Simulation summary

RPBE run on Sc2Mg6N (space group P-3m1, No. 164), compare: mixture finished: RPBE equilibrium volume = 21.31 Å³/atom, E_form (GGA-RPBE) = -0.394 eV/atom
RPBE run on BeGa2GeN4 (space group P-42m, No. 111), compare: mixture finished: RPBE equilibrium volume = 10.81 Å³/atom, E_form (GGA-RPBE) = -0.339 eV/atom